Calculated properties

| crystal | space group | case | measured | functional | remark | result |
|---|---|---|---|---|---|---|
| Cu<sub>3</sub>In<sub>2</sub>FeS<sub>6</sub> | C2 | - | - | LDA | not the ground state | density of states within about 0.4 eV of the Fermi level 0.397 states/eV per atom; spin polarisation near the Fermi level -11.03 %; largest spin moment on one atom 3.011 μB |
| Ge4TeSSe6 | P3m1, #156 | - | - | HSE06 | - | density of states within about 0.4 eV of the Fermi level 0.289 states/eV per atom |
| MgY2Ni | Cmmm | - | - | HSE06 | - | density of states within about 0.4 eV of the Fermi level 0.588 states/eV per atom |
| LuIr2B2N | I4/mmm | - | - | PBEsol | - | density of states within about 0.4 eV of the Fermi level 0.200 states/eV per atom; highest zone-centre vibration of the computed cell 1238 cm⁻¹ |
| VIr3 | Pm-3m | - | - | r2SCAN | - | density of states within about 0.4 eV of the Fermi level 0.594 states/eV per atom; shear modulus (Hill average) 231.4 GPa; Young's modulus (Hill average) 568.9 GPa; elastic constant C11 579.7 GPa; elastic constant C12 235.2 GPa; elastic constant C44 282.1 GPa |
| Ba<sub>2</sub>Cd | C2/m | - | - | HISS | - | density of states within about 0.4 eV of the Fermi level 0.879 states/eV per atom |
| β-cobalt monoaluminide | - | - | Young's modulus 294 GPa (B2) | r2SCAN | - | density of states within about 0.4 eV of the Fermi level 0.433 states/eV per atom; shear modulus (Hill average) 137.9 GPa; Young's modulus (Hill average) 336.3 GPa; elastic constant C11 345.2 GPa; elastic constant C12 127.2 GPa; elastic constant C44 161.4 GPa |
| Co<sub>3</sub>RuAl<sub>2</sub> | P4mm | - | - | LDA | - | density of states within about 0.4 eV of the Fermi level 1.057 states/eV per atom; spin polarisation near the Fermi level -40.42 %; largest spin moment on one atom 1.331 μB |
| K4Pb2BiSb3 | Cm | - | - | vdW-DF2 | - | density of states within about 0.4 eV of the Fermi level 0.762 states/eV per atom; energy of mixing from K2PbSb2 and K2PbBi2 in the Ibam structure 0.348 meV/atom |
| Cd2SnGeAs4 | I-42m | - | - | HSEsol | - | density of states within about 0.4 eV of the Fermi level 0.051 states/eV per atom |
| BeCuAgSnTe<sub>4</sub> | I-4 | - | - | LAK | - | density of states within about 0.4 eV of the Fermi level 0.142 states/eV per atom |
| MgCdSc<sub>8</sub>Zr<sub>2</sub> | I4/mmm | +1.6% biaxial strain in the (110) plane, other dimensions held | - | HISS | - | density of states within about 0.4 eV of the Fermi level 0.984 states/eV per atom; energy relative to the unstrained cell 6.124 meV/atom; mean in-plane stress, positive in tension 2.457 GPa |
| TaNi<sub>6</sub>Si<sub>4</sub> | P-6m2 | - | - | LDA | - | density of states within about 0.4 eV of the Fermi level 0.459 states/eV per atom |
| NaLi2O9 | Imm2 | - | - | PBEsol | - | density of states within about 0.4 eV of the Fermi level 0.252 states/eV per atom; shear modulus (Hill average) 18.37 GPa; Young's modulus (Hill average) 47.42 GPa; highest zone-centre vibration of the computed cell 1085 cm⁻¹; energy of mixing from LiO3 and NaO3 in the Imm2 structure 1.413 meV/atom; Poisson's ratio (Hill average) 0.291 |
| Al<sub>2</sub>HfN<sub>2</sub> | C2/m | - | - | HSE06+D3(BJ) | - | density of states within about 0.4 eV of the Fermi level 0.248 states/eV per atom |
| Ti<sub>6</sub>HfNb<sub>2</sub>In<sub>3</sub> | Cmmm | -1.2% biaxial strain in the (001) plane | - | HSE06 | - | density of states within about 0.4 eV of the Fermi level 0.742 states/eV per atom; energy relative to the unstrained cell 2.833 meV/atom; mean in-plane stress, positive in tension -1.974 GPa |
| Ca<sub>6</sub>Pd<sub>2</sub>SbAu<sub>3</sub> | Immm | - | - | OFR2 | - | density of states within about 0.4 eV of the Fermi level 0.416 states/eV per atom; energy of mixing from Ca2PdAu and Ca2SbAu in the Fm-3m structure 22.10 meV/atom |
| Hf<sub>3</sub>ZrGe<sub>4</sub>Sb<sub>4</sub> | I4mm | at 2 GPa | - | r2SCAN+SOC | - | density of states within about 0.4 eV of the Fermi level 0.322 states/eV per atom |
| BaZn<sub>2</sub>BiP | F222 | - | - | OFR2 | - | density of states within about 0.4 eV of the Fermi level 0.278 states/eV per atom |
| Ti<sub>3</sub>MoWAl | I4/mmm | - | - | HISS | - | density of states within about 0.4 eV of the Fermi level 0.671 states/eV per atom |
| CrFePt2Pd2Cu2 | C222 | - | - | optPBE-vdW | not the ground state | density of states within about 0.4 eV of the Fermi level 0.781 states/eV per atom; spin polarisation near the Fermi level 15.46 %; largest spin moment on one atom 3.152 μB; energy of mixing from FePtPdCu and CrPtPdCu in the I-4m2 structure 7.066 meV/atom |
| Ni<sub>2</sub>Pt<sub>2</sub>Al | C2/m | - | - | PBEsol | - | density of states within about 0.4 eV of the Fermi level 1.108 states/eV per atom; highest zone-centre vibration of the computed cell 333.3 cm⁻¹; energy of mixing from Ni4Al and Pt4Al in the I4/m structure -73.57 meV/atom |
| Ba3Sc2ZrO9 | P-3m1 | - | - | HSEsol+SOC | - | density of states within about 0.4 eV of the Fermi level 0.552 states/eV per atom |
| Ta5Co | P2/m | - | - | SCAN+rVV10 | - | density of states within about 0.4 eV of the Fermi level 0.724 states/eV per atom; spin polarisation near the Fermi level -0.34 %; largest spin moment on one atom 1.489 μB |
| La<sub>6</sub>SbAs<sub>2</sub>Te<sub>3</sub> | C2/m | - | - | LDA | - | density of states within about 0.4 eV of the Fermi level 0.488 states/eV per atom |
| Fe3CoSn8 | P422 | - | - | PBEsol | doubtful | density of states within about 0.4 eV of the Fermi level 0.617 states/eV per atom; spin polarisation near the Fermi level 14.37 %; largest spin moment on one atom 1.788 μB |
| Zr<sub>2</sub>CrIr | Cmmm | - | - | r2SCAN | - | density of states within about 0.4 eV of the Fermi level 0.632 states/eV per atom; spin polarisation near the Fermi level -49.74 %; highest zone-centre vibration of the computed cell 224.9 cm⁻¹; largest spin moment on one atom 1.939 μB |
| In<sub>6</sub>AsPS<sub>4</sub> | C2/m | - | - | LDA | - | density of states within about 0.4 eV of the Fermi level 0.281 states/eV per atom |
| CaNiC | P4<sub>2</sub>/mmc | - | - | HSE06 | - | density of states within about 0.4 eV of the Fermi level 0.295 states/eV per atom |
| Sn<sub>7</sub>SSe<sub>5</sub>Te | R3m | on the lattice of Ge7SSe5Te | - | r2SCAN | - | density of states within about 0.4 eV of the Fermi level 0.167 states/eV per atom |
| TiTa<sub>2</sub>V<sub>3</sub>N<sub>6</sub> | P3m1 | - | - | r2SCAN | - | density of states within about 0.4 eV of the Fermi level 0.323 states/eV per atom |
| IrRu | C2/m | - | - | optB86b-vdW | - | density of states within about 0.4 eV of the Fermi level 0.983 states/eV per atom; energy of mixing from Ru and Ir in the P63/mmc structure -76.27 meV/atom |